## Y2Rh5B4 (space group Fmmm)
DFT-r2SCAN results
states at the Fermi level: 0.34 per eV per atom

## KLiPuBr5 (space group C2/c)
r²SCAN+rVV10 results
net moment: 0.62 μB/atom